Computed values

K2LiInAs2 (Cmce), As vacancy, site 8f at 0 0.1 0.23; DD-RSH-CAM (remark: further charges may be stable); transition level above valence band (+2/+1) 0.11 eV; transition level below conduction band (+2/+1) 1.61 eV; transition level above valence band (+1/0) 1.36 eV; transition level below conduction band (+1/0) 0.36 eV; transition level above valence band (0/-1) 1.51 eV; transition level below conduction band (0/-1) 0.21 eV
gallium aluminum oxide GaAl$_{3}$O$_{6}$ (R-3), substitutional Mg on the Ga site (Mg$_{\mathrm{Ga}}$); r²SCAN with HSE06 band edges (remark: further charges may be stable); transition level above valence band (0/-1) 1.56 eV; transition level below conduction band (0/-1) 5.32 eV
barium strontium gold oxide BaSr$_{4}$Au$_{2}$O$_{8}$ (I4/mmm), Ba vacancy (V$_{\mathrm{Ba}}$); r²SCAN with HSE06 band edges (remark: further charges may be stable); transition level above valence band (-1/-2) 0.81 eV; transition level below conduction band (-1/-2) 2.21 eV
RbSbS$_{2}$ (P-1), substitutional Cr on the Sb site (Cr$_{\mathrm{Sb}}$), Wyckoff position 2i (0.28, 0.99, 0.59); HSE06 (remark: further charges may be stable); transition level above valence band (+1/0) 0.24 eV; transition level below conduction band (+1/0) 2.45 eV; transition level above valence band (0/-1) 1.35 eV; transition level below conduction band (0/-1) 1.34 eV